Computed values

compound, symmetry, case, theory, result
Lu2NiGeF2(0001) slab, "P3m1, No. 156", no spin, r2SCAN, surface formation energy 0.5 J/m2
Ti2ReB3, Pnma, -, r2SCAN, density ρ 8.66 g/cm3; signed distance to the hull of all other phases (positive above) 74 meV atom⁻¹; E_coh 6.78 eV atom⁻¹; total density of states (TDOS) at E_F 0.25 per eV per atom